r²SCAN ΔSCF on r²SCAN+rVV10 geometries predicts that a surface Zr atom (bonded to 6 O, and to I of the adsorbate; 1.5 Å below the adsorbate-free surface's top heavy atom) beside intact adsorbed SiH2I2 on hydroxylated (-111) surface of monoclinic ZrO2 with 4.5 bridging OH groups per nm² (coverage 0.75 per nm²) (remark: its lab check passed, but had no case like this; at best metastable, as a reacted form is lower; a bond of the surface opens; less sure for a transition metal in a compound) has a ΔBE(Zr 3d5/2) vs. the substrate peak of 0.06 eV, a ΔBE_initial(Zr 3d5/2) vs. substrate peak of 0.09 eV and a final-state (screening) contribution to the Zr 3d5/2 binding energy shift from the substrate line of -0.03 eV.